First-principles data

compound; symmetry; system; functional; remark; result
bare wurtzite ZnO(10-10); -; "surface Zn atom (bonded to 3 O, and to N of the adsorbate; 0.1 Å above the adsorbate-free surface's top heavy atom; one of 2 alike) beside the adsorbed product of the step Hf(NEtMe)4 → Hf(NEtMe)3* + NEtMe*, coverage 0.75 per nm²"; HSE06 ΔSCF on r²SCAN+rVV10 geometries; "its lab check passed, but had no case like this; its calibration, in a metal, may not carry over; the product may have lower forms"; core-level Zn 2p3/2 binding energy (from the vacuum level of the adsorbate-free surface, calibrated to one measured line) 1026.10 eV
the second transition state in the aqueous cleavage of the Si-N bond of Si(OH)3-NHSiH3 (a cluster model of silicon nitride) by water (helped by H2SO4); -; "3 further explicit waters, etchant at 1 mol/L, its parts already together, associative path; at this point: Si-N breaks and H transfer"; B3LYP-D4/C-PCM; -; "Si-N distance (bond to the leaving group) 2.146 Å; magnitude of the imaginary frequency 567 cm-1"
gas-phase reaction Si(OCH3)3(CH2CH2CH3) + SiH3OH → Si(OCH3)2(OSiH3)(CH2CH2CH3) + CH3OH; -; "second reactant: a molecular model of a lone silanol, in its smallest model; surface modeled: silica"; transition-state theory with Eckart tunneling on PW6B95-D3(BJ)//ωB97X-D3(BJ); not checked against measurements; "log10 of the rate constant in cm³ molecule⁻¹ s⁻¹ (100 °C, high-pressure limit) -26.9; log10 of the rate constant in cm³ molecule⁻¹ s⁻¹ (200 °C, high-pressure limit) -24.6; log10 of the rate constant in cm³ molecule⁻¹ s⁻¹ (300 °C, high-pressure limit) -23.1; log10 of the rate constant in cm³ molecule⁻¹ s⁻¹ (400 °C, high-pressure limit) -22.0"
amorphous organosilica (SiCOH) with a quarter of its siloxane linkages replaced by Si-CH2-Si (represented by Si32C16O48H32); -; reaction Si-O + HBr → Si-Br + H-O of one molecule with one Si-O bond, before reaction, molecule next to a 1.62 Å scissile bond chosen as representative, where the attacked silicon has 4 O ligands and the leaving oxygen binds 2 Si at 144° to the bond; r²SCAN+rVV10; the glass is a bond-switching model; "distance from the attacked Si to the leaving O 1.63 Å; distance from the attacked Si to the molecule's Br 3.25 Å; distance from the molecule's Br to the transferred H 1.43 Å; distance from the leaving O to the transferred H 2.72 Å"
a free-standing (011) film of 8 cation layers cut from polar orthorhombic (Pca21) Hf0.5Zr0.5O2; -; polar axis c, Hf and Zr in alternate planes, 1×2 cell, with 3 × (OH⁻ added on the positive face and H⁺ added on the negative face) per 75 Å² cell; r²SCAN+rVV10; "not checked against measurements; it may have no barrier to the lower form; only metastable"; "mean bond length in cation layer 7 (counted from the polarization's positive face) 2.135 Å; mean bond length in cation layer 8 (counted from the polarization's positive face) 2.046 Å"
O at an interstitial site in a-InGaZnO4; -; -; HSE06 (relaxed in HSE06); "a learned potential made the glass; not checked against measurements, and a related check on crystals missed"; "standard deviation over sites of the transition level (0/-2) 0.21 eV; standard deviation over sites of the transition level (0/-1) 0.38 eV; standard deviation over sites of the transition level (-1/-2) 0.23 eV; standard deviation over sites of the transition level above valence band (0/-2) 0.26 eV; standard deviation over sites of the transition level above valence band (0/-1) 0.40 eV; standard deviation over sites of the transition level above valence band (-1/-2) 0.29 eV"
the gas-phase reaction Al(CH3CH(CH2)CH3)2(acac) → Al(CH3C(O)CHC(CH2)O)(CH3CH(CH2)CH3) + CH3CH(CH3)CH3; -; acac: acetylacetonate; RPBE//PBE0-D3(BJ); not checked against measurements; reaction enthalpy at 298 K 54.5 kJ/mol
neutral Be atom interacting with a neutral Ne atom in vacuum; -; positive sign corresponds to δ+ on Ne, lowest electronic state obtained; scalar-relativistic r²SCAN; -; "dipole moment (2 Å apart) 1.85 D; dipole moment (2.2 Å apart) 1.30 D; dipole moment (2.4 Å apart) 0.88 D; dipole moment (2.6 Å apart) 0.58 D; dipole moment (2.8 Å apart) 0.38 D; dipole moment (3 Å apart) 0.24 D"
the gas-phase dissociative ionization e⁻ + Ni(CO)3 → Ni(CO)2⁺ + CO + 2 e⁻; -; -; ωB97M-V//ωB97X-D3(BJ); "not checked against measurements; unsure, as CCSD(T) disagrees; the double hybrid and the other functionals disagree"; thermochemical threshold energy at 0 K 8.50 eV
8-cation-layer unsupported (100) slab of anatase TiO2 (space group I41/amd); -; 2×1 lateral supercell (A = 72 Å²), top and bottom surfaces each carrying 4 H2O; PBEsol on r²SCAN+rVV10 geometries; "not checked against measurements; sensitive to the arrangement of H"; magnitude of the difference between its faces' vacuum levels 0.00 eV
the aqueous cleavage of the B-O bond of B(OH)2-OB(OH)2 (a cluster model of B2O3) by HF; -; 3 further explicit waters, etchant at 1 mol/L, associative path; ωB97M-V/SMD//B3LYP-D4; this method missed its lab check; "Gibbs energy of the reactant complex relative to the separated reactants (25 °C) 19.1 kJ/mol; Gibbs energy of the first transition state relative to the separated reactants (B-F forms and H transfer, 25 °C) 49.0 kJ/mol; Gibbs energy of the first intermediate relative to the separated reactants (adduct, 25 °C) 20.7 kJ/mol; Gibbs energy of the second intermediate relative to the separated reactants (adduct, 25 °C) 30.9 kJ/mol; Gibbs energy of the third transition state relative to the separated reactants (B-O breaks, 25 °C) 32.1 kJ/mol; Gibbs energy of the product complex relative to the separated reactants (25 °C) 12.8 kJ/mol"
Ni(CH3CH(CH3)NCHCHNC(CH3)CH3)(iPr-dad) adsorbed on Al/Ni-terminated NiAl(110); -; iPr-dad: 1,4-diisopropyl-1,4-diazabutadiene; rev-vdW-DF2; -; "longest C-C bond length within the adsorbate 1.53 Å; longest C-N bond length within the adsorbate 1.51 Å; longest Ni-N bond length within the adsorbate 1.91 Å"
β-Si3N4(0001) surface with 6.0 NH2 and 6.0 NH groups per nm²; -; "surface N atom (bonded to 2 Si, and to In of the adsorbate; 1.5 Å below the adsorbate-free surface's top heavy atom) beside the adsorbed product of the step N-InMe2* + NH3 → N-InMe(NH2)* + CH4 (earlier: InMe3 binds at N-H and loses Me as CH4), adsorbate coverage of 0.67 per nm²"; r²SCAN on r²SCAN+rVV10 geometries; the product may have lower forms; "Bader charge of N (ground state) -2.13 e; Bader charge of N (with the core hole, counting its charge) -1.63 e"
the gas-phase dissociation MeOH → CH3 + OH; -; parent molecule: methanol; PBE0-D3(BJ)//ωB97X-D3(BJ); not checked against measurements; bond dissociation energy at 0 K 3.80 eV
otherwise clean GaAs(001)-c(4×4)α; -; "reaction C2H5* → H* + C2H4(g) (β-hydride elimination; the group's β H atom goes to a surface Ga atom that is two bonds from its site) at the two atoms of one dimer (Ga-C2H5 and bare As), central dimer of the block, 1.28 nm² surface cell"; r²SCAN+rVV10; "not checked against measurements; a lower path may exist"; "activation barrier 1.67 eV; reverse barrier (from the adsorbed products) 0.46 eV; overall barrier (largest rise from any state to a later one, desorption included) 1.84 eV"
gallium phosphide; F-43m; -; r2SCAN; -; "Bader charge of Ga (on the site beside 4 P) 0.90 e; Bader charge of P (on the site beside 4 Ga) -0.90 e"
wurtzite AlN with Gd on 16.7% of the cation sites; -; (0001) film at +1% biaxial strain, one quasi-random Al40Gd8N48 cell, single domain; PBEsol; not checked against measurements; "piezoelectric constant e33 1.92 C/m²; piezoelectric constant e31 -0.68 C/m²; piezoelectric constant e15 -0.34 C/m²; piezoelectric constant e31,f of a clamped film -1.51 C/m²"
clean germanium-terminated silicon (001) surface, 2×1; -; reaction C (adatom) + Ge (top layer) → C (top layer) + Ge (adatom) (an adatom's exchange into the top layer), periodic surface cell, 2.36 nm²; r²SCAN+rVV10; not checked against measurements; "activation barrier 0.78 eV; reverse barrier 2.12 eV"
interstitial H near the a-SiO2/a-InGaZnO4 interface (model 2); -; 0.1 Å from interface 1 in a-InGaZnO4, bonded to 1 O for q = +1 and to 1 In + 1 Zn for q = -1; HSE06; "one site in one model; one charge is only metastable; the glass itself may hold the carrier; this method missed its lab check; includes rebonding"; mass-weighted displacement ΔQ between the charge states (+1/-1) 10.0 amu^½ Å
F replacing O in the TiN(001) / a-SiO2 / TiN(001) stack with 1.7 O atoms per nm² in excess; -; site coordinated to 2 Si and 1 Ti, 2.0 Å from the electrode's surface plane at interface 1, 8.6×10¹³ cm⁻²; HSE06; one site in one model; "number of Bader electrons that the electrode gains from the defect -0.50; Bader charge of the F atom -0.89 e"
RuCp2 adsorbed on Ru(0001) precovered with 1.3 (Cp) per nm²; -; 1.59 nm² cell; optB88-vdW//rev-vdW-DF2; "the same calculation in rev-vdW-DF2 missed its lab check on clean surfaces; it binds differently on the clean surface"; change in adsorption energy from the clean surface (positive if weaker) 0.19 eV
an adlayer of NH on Si-terminated ZrSi2(021) (axes c < a < b); -; 0.92 nm² cell; r²SCAN+rVV10//rev-vdW-DF2; "not checked against measurements; the surface itself rearranges"; "mean formation energy per adsorbate (8.7 per nm², against NH3(g) and H2(g)) -0.63 eV; mean formation energy per adsorbate (10.9 per nm², against NH3(g) and H2(g)) -0.59 eV; mean formation energy per adsorbate (13.1 per nm², against NH3(g) and H2(g)) -0.51 eV"
silicon; -; Au(Si)–C(i) pair, charge -2, spin 1/2, about Cs symmetry, nucleus: Si with 1 C at 1.81 Å and 3 Si at 2.34 to 2.42 Å, 1.81 Å from the atom with the most spin; HSE06; the isotropic part lacks core polarization; "principal ²⁹Si hyperfine value (smallest in size) 28.2 MHz; principal ²⁹Si hyperfine value (middle in size) 30.1 MHz; principal ²⁹Si hyperfine value (largest in size) 30.1 MHz"
O vacancy near the interface in HfO2/SiO2/Si(110); -; site bound to 3 Hf in a-HfO2, 3.5 Å away from interface 2, the first between SiO2 and HfO2; r2SCAN; "one site in one model; one charge is only metastable; the glass itself may hold the carrier; the defect moves or rebonds away from this site; a lower structure may be missing; the same calculation in HSE06 missed its lab check"; transition level above valence band of Si (+2/+1) 1.18 eV
gas-phase dissociative electron attachment e⁻ + AlMe(AsH3) → Al(AsH3) + CH3⁻; -; -; PBE0-D3(BJ)//ωB97X-D3(BJ); not checked against measurements; thermochemical threshold energy at 0 K 2.81 eV
hydroxylated m-HfO2(-111) slab with 2.3 singly coordinated and 2.3 bridge-bonded OH groups per nm² of surface; -; "surface Hf atom (bonded to 6 O, and to F of the adsorbate; 1.7 Å below the adsorbate-free surface's top heavy atom; one of 2 alike) beside reacted ClF3 (split into ClF2 (on Hf) and F (on Hf)), adsorbate coverage of 0.76 per nm²"; r²SCAN on r²SCAN+rVV10 geometries; other products may be lower; "Bader charge of Hf (ground state) 2.70 e; Bader charge of Hf (with the core hole, counting its charge) 2.86 e; range of the initial-state Hf 4f7/2 shifts over the like atoms (highest less lowest) 0.23 eV"
OH-terminated amorphous SiO2 (4.1 OH nm⁻²); -; adsorbed product of the step O-H* + SiHCl3 → O-SiHCl2* + HCl, adsorbate coverage of 0.69 per nm²; r²SCAN on r²SCAN+rVV10 geometries; "one small patch, and a learned potential made the glass; the surface is metastable, as it has a lower form; the product may have lower forms"; shift of the vacuum level by the adsorbate (relative to the adsorbate-free surface) 0.11 eV
gaseous RuClBr3; -; name: tribromochlororuthenium; ωB97X-D3(BJ); -; "Ru-Cl distance 2.160 Å; Ru-Br distance (center to ligand) 2.295 Å; Br-Ru-Br angle 108 degrees; Br-Ru-Cl angle 111 degrees"
bare CoSi2(111), ending in a Si-Co-Si trilayer; -; "C atom (bonded to 3 H and C; one of 4 alike) of intact adsorbed Hf(NEtMe)4, coverage 0.91 per nm²"; PBEsol ΔSCF on r²SCAN+rVV10 geometries; "not checked against measurements; the hole is probably overscreened in this small cell"; core-level C 1s binding-energy shift (relative to C bonded to 3 H and C in gaseous Hf(NEtMe)4, after adding the adsorbate-free surface's work function) 0.50 eV
interstitial Na in amorphous Zn2SiO4; -; total charge +1, EF halfway between the band edges, sample mean over cells with the metal at each cell's lowest-energy site; r²SCAN+rVV10 on r²SCAN geometries; "not checked against measurements; a learned potential made the glass; the glass settled further in some cells"; "solution energy (against bulk Na) -3.13 eV; solution energy (against a free Na atom) -4.26 eV"
manganese adatom on iridium (111); -; -; r²SCAN+rVV10; -; "distance to the nearest Ir atom (at the easiest hop's saddle) 2.46 Å; height above the clean surface's outermost atom (at the easiest hop's saddle) 2.02 Å; Bader charge (at the easiest hop's saddle) 0.82 e; magnitude of its Hirshfeld spin moment (at the easiest hop's saddle) 4.52 μB"
gas-phase dissociative electron attachment e⁻ + MoCp(CO)2(NO) → MoCp(CO)(NO)⁻ + CO; -; -; PBE0-D3(BJ)//ωB97X-D3(BJ); not checked against measurements; thermochemical threshold energy at 0 K 0.79 eV